Calculated properties

InGaAl2N4 (space group P-42m), -2% uniaxial strain along [100]; DFT-PBE; energy relative to the unstrained cell: 2.245 meV/atom; uniaxial stress, positive in tension: -2.813 GPa